DFT results

When rock salt PaN is calculated with r²SCAN, the work of adhesion to GaN(10−10) by r2SCAN is 2.01 J/m², the energy of the interface with GaN(10−10) by r2SCAN is 1.76 J/m² and the wetting ratio with GaN(10−10) by r2SCAN is 0.53. When Er2MgGa2 (space group P4/mbm) is calculated with r²SCAN, the work of adhesion to GaN(10−10) by r2SCAN is 1.90 J/m² and the wetting ratio with GaN(10−10) by r2SCAN is 0.67.